Calculated properties

compound	case	method	remark	effective long-range hopping barrier with the deepest site as energy zero, charge +1 [eV]
interstitial hydrogen in low-density amorphous InGaZnO4 (4.75 g/cm³)	sample-averaged value	HSE06 (relaxed in HSE06)	a learned potential made the glass; the activation energy is too high, to judge by measurements	1.60